DFT results

Crystal, Symmetry, Method, "Resistivity × MFP, worst axis [×10⁻¹⁶ Ω m²]"
Hf2ZrSnN, Cmcm, DFT-r2SCAN, 39.2